TaNi6Si (P4/mmm)
functional: LAK
N(E) within ~0.2 eV of EF: 0.468 states/eV per atom